wurtzite ZnO (P6₃mc, No. 186), complex formed by Zn-site Ag and a Zn monovacancy, charge 0, spin 1/2, about Cs symmetry, nucleus: O with 4 Zn at 1.98 Å, 2.98 Å from the atom with the most spin by PBEsol on HSE06 geometries (remark: not a gapped ground state in this method; the sign means little, as η is near 1) => electric quadrupole interaction constant eQV_zz/h of O-17 -0.34 MHz
amorphous InGaZnO_x (In/Ga/Zn molar ratio 1/3/2), Zn atom (bonded to 4 O at 1.86 to 2.08 Å), melt-quench model no. 6, without defects by HSE06 on r2SCAN geometries (remark: such values missed their lab check; a learned potential made the glass) => ⁶⁷Zn quadrupolar coupling constant C_Q -23.1 MHz
ordered In₀.₂₅Al₀.₇₅As (P4̄3m, No. 215), Al-site W, ordered alloy, chemical potentials referenced to the elemental phases by r2SCAN with HSE06 band edges (remark: not checked against measurements) => defect formation energy E^f for a mid-gap Fermi level 3.87 eV, defect charge state q (EF at midgap) 1 e
hydrogen interstitial (H_i) in amorphous In-Ge oxide with In:Ge = 5:1, charge state q = +1, hydroxyl with r(O–In) = 2.07, 2.20 Å and r(H···O) = 1.54 Å to the next O by r²SCAN (remark: a learned potential made the glass; this method's wavenumbers just missed their lab check) => O-H stretching mode frequency (harmonic) 2669 cm⁻¹, O-H bond length 1.016 angstrom, Bader charge on H 0.61 e
Pd2Al3 (P-3m1), free-standing 0.63 nm diameter [0001] nanowire, 10 atoms per repeat, as Al6Pd4, 300 K, current along the wire by PBEsol + non-self-consistent spin-orbit coupling on rescaled r2SCAN geometries (remark: not checked against measurements; gapped, so only thermal carriers conduct and the value is very unsure) => ballistic conductance 0.0300 G₀, ballistic electrical conductance divided by cross-section area 0.0076 ×10¹⁵ S/m², specific ballistic conductance (G/A) divided by its bulk value 0.0169, electrical conductivity normalized to the bulk value for the same constant relaxation time 0.0067
reaction TiCpCl3* → Ti(cyclo[CCHCHCHCH])Cl3* + H* on Al-terminated Al3Ti(110) precovered with 7.1 CH3 per nm², A = 1.4 nm² by optB88-vdW//rev-vdW-DF2 (remark: the same calculation in rev-vdW-DF2 missed its lab check on clean surfaces' barriers; the layer has a lower arrangement that the search missed; the search may have missed a lower arrangement of the layer; the layer is metastable) => transition-state energy referenced to the vapor-phase reactant 1.68 eV
α-quartz SiO2(0001) with 9.7 geminal silanols per nm², ordered monolayer of the silanetriol C11H27NO3Si (O-H* + R-Si(OH)3 → O-Si(OH)2R* + H2O, R = 11-aminoundecyl), 3.25 molecules per nm², 2 per cell by optB88-vdW on rev-vdW-DF2 geometries (remark: not checked against measurements; the silanes aren't cross-linked) => average reaction energy per adsorbate (uncoated surface and gas as reference, negative = favourable) -1.88 eV
amorphous Si₃N₄ surface carrying 4.3 × 10¹⁴ NH₂/cm² and 4.3 × 10¹⁴ NH/cm², band of the Si-N stretch of NH bonded to two Si (mixed with the Si-N stretch of NH2 bonded to Si; one mode per cell) at the reacting site after the step N-H* + Hf(NMe2)4 → N-Hf(NMe2)3* + HNMe2, simulation cell of 1.2 nm² by r2SCAN+rVV10 (remark: not checked against measurements; one small patch, and a learned potential made the glass; the product may have lower forms) => out-of-plane IR intensity per cell 3.0 km/mol
amorphous In-Zn oxide (In:Zn = 1:5), O atom (bonded to 1 In and 3 Zn; 4.00 Å from the defect) at interstitial H (charge +1; as a hydroxyl; nearest metals Zn at 2.2 Å, Zn at 2.3 Å, Zn at 2.5 Å, Zn at 2.8 Å and Zn at 2.9 Å) by r²SCAN (remark: such values missed their lab check; a learned potential made the glass) => ¹⁷O quadrupole coupling constant (C_Q) 3.31 MHz, quadrupole asymmetry parameter η 0.75
α-Al₂O₃ (R3̄c, No. 167), Pt interstitial, spin magnetic moments of 0 and 1 μB in charge states +4 and +3, respectively by HSE06 (remark: the same atoms are lower as another defect; an unsure charge correction; such values missed their lab check) => PL band width W(0 K) for electron capture by the +4 state 0.88 eV
glassy HfAl₂O₅, one N2 molecule, energetically preferred site in one glass model, centered 0.73 Å from the nearest atom of the unperturbed network, closest approach N–Hf at 2.30 Å by r2SCAN on r2SCAN+rVV10 geometries (remark: not checked against measurements; a learned potential made the glass; bonds of the glass change; for the intact gas, which may also react with the glass; counted from a lower form of the glass) => insertion energy (from the gas phase, negative when bound) 2.13 eV
amorphous Ga-Zn oxide (Ga:Zn = 1:2), O atom (bonded to 1 Ga and 3 Zn; 3.14 Å from the defect) at an O vacancy holding one H (charge +1; as H on metal; the missing O was bonded to 1 Ga and 3 Zn; nearest metals Ga at 1.9 Å, Zn at 2.0 Å, Zn at 2.5 Å, Zn at 2.6 Å and Zn at 3.5 Å) by HSE06 on r2SCAN geometries (remark: such values missed their lab check; a learned potential made the glass) => ¹⁷O quadrupole coupling constant (C_Q) -3.56 MHz